Simulation summary

HSE06 on r2SCAN+rVV10 geometries predicts that Zr-substituted perovskite BaTiO3 (7 Zr on Ti sites per 8 formula units) (one quasi-random cell, stress-free) (remark: not checked against measurements) has a formation energy relative to 0.125 perovskite BaTiO3 + 0.875 perovskite BaZrO3 of 26.6 meV per formula unit.